Calculated properties

monoclinic RaPaP2O8 [C2/c, No. 15] | DFT-HSE06 | maximum absolute site-projected moment within Pa spheres: 0.83 Bohr magnetons